{"formula": "Bi4SeTe5", "sg": "C2/m", "case": "(010) surface, 6.5 Å film", "xc": "PBEsol", "mean distance to the nearest neighbour [Å]": 2.895, "distance between the film's outermost nuclei [Å]": 6.282, "shortest distance between two atoms [Å]": 2.795}